{"formula": "amorphous multicomponent oxide with In, Ga and Zn cations in a mole ratio of 3:1:1", "case": "O atom (bonded to 3 In and 1 Zn; 3.80 Å from the defect) at an O vacancy (charge 0; the missing O was bonded to 2 In and 2 Zn; nearest metals Zn at 1.6 Å, Zn at 1.8 Å, In at 1.8 Å, In at 2.5 Å and Zn at 3.7 Å)", "xc": "r2SCAN", "remark": "not checked against measurements; a learned potential made the glass; with the core hole its sign may differ", "initial-state O 1s binding-energy shift (relative to its element's mean in the defect-free film) [eV]": 0.36, "initial-state O 1s binding-energy shift (relative to the same atom without the defect) [eV]": -0.03}